Computed values

Formula & Symmetry & System & Theory & Remark & Result \\
\hline
bare NiAl(110) & - & surface Ni atom (bonded to 6 Al and 4 Ni, and to I of the adsorbate; 0.1 Å below the adsorbate-free surface's top heavy atom; one of 2 alike) beside intact adsorbed TiI4, coverage 1.08 per nm² & r²SCAN on r²SCAN+rVV10 geometries & at best metastable, as a reacted form is lower & Bader atomic charge q(Ni) in the electronic ground state -1.35 e; QTAIM charge of Ni in the presence of the core hole, including the hole's charge -0.56 e \\
amorphous InGaZnO4 & - & Zn atom (bonded to 4 O; 3.04 Å from the defect) at an O vacancy holding two H (charge +2; as one H on metal and a hydroxyl; the missing O was bonded to 3 In; nearest metals In at 2.0 Å, In at 2.1 Å, In at 2.3 Å, Zn at 3.1 Å and In at 3.2 Å) & DFT (r2SCAN) & such values missed their lab check; a learned potential made the glass & ⁶⁷Zn NMR quadrupolar coupling parameter C_Q 27.7 MHz; η (EFG) 0.62 \\
the gas-phase reaction SiF2(CH3)2 → SiF(CH2)(CH3) + HF & - & - & CCSD(T)//PBE0-D3(BJ) & not checked against measurements & 298 K enthalpy of reaction 391.9 kJ mol⁻¹ \\
otherwise H-covered Si(110) & - & band of the bend of GeH bonded to Ge and two Si (2 modes per cell) at the reacting site before the step GeH3* → GeH* + H2(g) (at two bonded surface atoms (Ge-GeH3 and Ge-H)), 1.3 nm² cell & rev-vdW-DF2 & - & harmonic vibrational frequency (intensity-weighted average) 557 cm^-1 \\
non-crystalline HfO$_{2}$ with 6.7 surface OH groups per square nanometer & - & reaction OH* + triazole → C2H2N3* + H2O (triazole = 1,2,4-triazole), 1.19 nm² cell, gas at 10 Pa & transition-state theory on HSE06-D3(BJ)//r²SCAN+rVV10 & not checked against measurements; one patch of a glass that a learned potential made & activation energy from the local Arrhenius slope for gaseous product desorption at 250 °C 0.56 eV; 250 °C desorption rate constant of the gaseous product, as log10(k/s⁻¹) 11.8 \\
substrate-free ZrO$_{2}$ film 7 cation layers thick, cut parallel to the (010) plane of the monoclinic P21/c crystal & - & bare & r²SCAN+rVV10 & not checked against measurements & cation Bader charge averaged over cation layer 1 on both sides (layer 1 = outermost) 2.62 e; cation Bader charge averaged over cation layer 2 on both sides (layer 1 = outermost) 2.66 e; cation Bader charge averaged over cation layer 3 on both sides (layer 1 = outermost) 2.67 e; cation Bader charge averaged over cation layer 4 on both sides (layer 1 = outermost) 2.67 e \\
first TS of Si-N bond scission by the HF$_{2}$⁻ ion in aqueous solution (SiF$_{3}$-NHSiH$_{3}$ cluster model of silicon nitride) & - & no further explicit waters, etchant at 1 mol/L, associative path; at this point: Si-F forms & ωB97M-V/SMD//B3LYP-D4 & - & Si-N Wiberg bond order (bond to the leaving group) 0.86; IAO charge on the central Si atom 2.07 e; leaving N atom charge (IAO) -1.23 e; Wiberg bond order of the Si–F bond being formed 0.04 \\
α-cristobalite SiO$_{2}$(101) slab with single (Q3) silanols at a coverage of 4.9 nm⁻² & - & Cl atom (in Cl2HfO; bonded to Hf; accepting an H bond from O; one of 2 alike) of the adsorbed product of the step O-HfCl3* + O → O-HfOCl2* + Cl (earlier: HfCl4 binds at O-H and loses Cl as HCl), coverage 0.61 per nm² & HSE06 ΔSCF on r²SCAN+rVV10 geometries & its lab check passed, but had no case like this; the product may have lower forms & Cl 2p3/2 core-level binding energy (CLBE, from the surface's pre-adsorption vacuum level, aligned to one measured peak) 205.09 eV \\
B at the (10$\bar{1}$3)[1$\bar{2}$10] symmetric tilt grain boundary of hcp Ru & - & one solute atom per 0.67 nm² & DFT (r2SCAN) & not checked against measurements; the host has moments that may be an artifact & ΔE$_{seg}$,FS from interstitial bulk Ru, minimum-energy site on either fracture surface, negative if bound -1.88 eV \\
clean Co(0001) & - & reaction C6H17N2Si* + H2 → SiMe2(NMe2)2 + H* at a full inhibitor layer of bis(dimethylamino)dimethylsilane (bound by SiMe2(NMe2)2 → SiC6H17N2* + ½ H2; 0.7 per nm²), 1.47 nm² cell & optB88-vdW//r²SCAN+rVV10 & r2SCAN+rVV10 missed its lab check on layers' densities and losses & adsorbed-product state energy with respect to the isolated reactants -0.89 eV; net reaction energy with reactants and products at infinite separation 0.42 eV; desorption energy of the gaseous by-product 1.31 eV \\
non-crystalline Al$_{2}$O$_{3}$ carrying 7.2 OH per nm² of surface & - & surface O atom (bonded to H and Al, and to Si of the adsorbate; 0.2 Å below the adsorbate-free surface's top heavy atom) beside intact adsorbed SiH2Cl2, coverage 0.90 per nm² & PBEsol ΔSCF on r²SCAN+rVV10 geometries & its lab check passed, but had no case like this; one small patch, and a learned potential made the glass; the surface is metastable, as it has a lower form; a bond of the surface opens & O 1s core-level binding energy (CLBE, from the surface's pre-adsorption vacuum level, aligned to one measured peak) 538.32 eV; O 1s binding energy shift relative to the substrate peak 2.28 eV \\
gaseous La(vinyl)Cl2 & - & - & PBE0-D3(BJ) & - & molecular dipole 4.34 D; highest occupied molecular orbital (HOMO) energy -7.50 eV; theoretical ε$_{LUMO}$ − ε$_{HOMO}$ 5.39 eV; ZPE correction to the electronic energy 108.9 kJ mol⁻¹; standard absolute molar entropy, 298 K 388 J/(mol K); strongest IR band position (harmonic) 310 cm^-1 \\
clean W(110) & - & reaction AlEt3 → C6H14Al* + H* (by C-H scission; AlEt3 = triethylaluminium) at a full inhibitor layer of (dimethylamino)trimethylsilane (bound by SiMe3(NMe2) → SiC5H14N* + ½ H2; 2.0 per nm²), 1.48 nm² cell, gas at 10 Pa & transition-state theory on optB88-vdW//r²SCAN+rVV10 & not checked against measurements; assumes that the H is carried off; from a constrained structure, not a true saddle; the top may be a constrained point on the way into the layer; with estimated vibrations & log10 of the net turnover frequency in s⁻¹ at 150 °C, neglecting competing reactions -2.1; log10 of the net turnover frequency in s⁻¹ at 250 °C, neglecting competing reactions -2.0; log10 of the net turnover frequency in s⁻¹ at 350 °C, neglecting competing reactions -1.9 \\
Mo(CH2CHCH2)Cp(CO)2 adsorbed on Mo(110) precovered with 1.1 (Cp) per nm² & - & 1.75 nm² cell & r²SCAN+rVV10//rev-vdW-DF2 & the same calculation in rev-vdW-DF2 missed its lab check on clean surfaces; it may split as it lands & chemisorption or physisorption energy (negative if bound) -5.71 eV; weakening of adsorption relative to the clean surface (positive if weaker) 0.04 eV \\
gas-phase dissociative electron attachment e⁻ + SnMeCl → SnMe⁻ + Cl & - & - & CCSD(T)//ωB97X-D3(BJ) & not checked against measurements & thermodynamic threshold energy at 0 K 3.04 eV \\
gaseous SiH2(CH3)(N(CH3)2) & - & - & ωB97X-D3(BJ) & - & μ$_{tot}$ 1.14 D \\
SiCl$_{4}$ on the Mo/Si-terminated (110) surface of tetragonal MoSi$_{2}$ & - & - & detailed balance with unit sticking on rev-vdW-DF2 & this method missed its lab check on binding energies & log₁₀ of the desorption rate coefficient in s⁻¹ at 200 °C -3.0; log₁₀ of the desorption rate coefficient in s⁻¹ at 300 °C 0.2; log₁₀ of the desorption rate coefficient in s⁻¹ at 400 °C 2.4 \\
fragmentation of a free AgO molecule into atomic silver and the O⁻ anion upon electron capture & - & - & B2GP-PLYP-D3(BJ)//ωB97X-D3(BJ) & not checked against measurements & thermodynamic threshold energy at 0 K 0.47 eV \\
amorphous form of Ga$_{2}$O$_{3}$ & - & Ga atom (bonded to 5 O; 2.90 Å from the defect) at an O vacancy holding one H (charge -1; as H on metal; the missing O was bonded to 3 Ga; nearest metals Ga at 1.3 Å, Ga at 1.8 Å, Ga at 2.5 Å, Ga at 3.0 Å and Ga at 3.1 Å) & LAK on r²SCAN geometries & such values missed their lab check; a learned potential made the glass; metals trap two of the electrons, and in HSE06 such forms are almost never as stable as charge +1 & C_Q (e²qQ/h) of ⁷¹Ga 16.9 MHz \\
aqueous conversion of [Zr(C2O4)(H2O)6]²⁺ (dodecahedral, singlet, ligand bound by 2 carboxyl O) to [Zr(C2O4)(H2O)7]²⁺ (capped square antiprismatic, singlet, ligand bound by 2 carboxyl O) & - & balanced by liquid water; ligand, in any protonation state: oxalate & PBE0-D3(BJ)/SMD//B3LYP-D4 with no outer waters & not checked against measurements & standard Gibbs energy change (ΔG°, 25 °C) 38.6 kJ mol⁻¹ \\
fluorinated monoclinic HfO2(-111), with 18.3 F per nm² & - & reaction Hf(NMe2)2* + 2 F* → Hf vacancy + HfF2(NMe2)2(g) at a top Hf atom (originally bonded to already come out onto the surface, 6.3 Å from its site, and has 6 F), in a rebuilt form of the surface, 1.31 nm² cell & rev-vdW-DF2//r²SCAN+rVV10 & not checked against measurements; the surface has many rebuilt forms, and lower ones may exist; the surface is metastable, as it has a lower form & desorption energy (E$_{des}$) of the etch product 2.36 eV \\
NHNH adsorbed on the Mo/N-terminated (001) surface of β-Mo$_{2}$N & - & - & rev-vdW-DF2 & - & smallest bond length between N of the adsorbate and Mo of the surface 2.18 Å; adsorbate N–H bond length 1.03 Å; nitrogen–nitrogen bond length in the adsorbate 1.44 Å \\
AlN & P63mc & cleavage through a sheet of P on N sites in the (10-10) plane, wurtzite structure, 1.62 P per nm² or 1 per 4 primitive cells of the plane, neutral cell, cut between atomic planes 1.79 Å apart, with Al and N outermost on both sides & r²SCAN+rVV10 on r²SCAN geometries & not checked against measurements & change in the work of rigid separation from the pure host value, per phosphorus atom -1.82 eV; rigid-block cohesive strength estimated at the separation of maximum traction in r2SCAN 42.8 GPa; relative change in peak traction compared with the pure crystal, estimated at the r2SCAN peak opening -5.5 % \\
the gas-phase dissociation SiH3(iBu) → SiH2(iBu) + H & - & - & B2GP-PLYP-D3(BJ)//ωB97X-D3(BJ) & not checked against measurements & BDE(0 K) 3.83 eV \\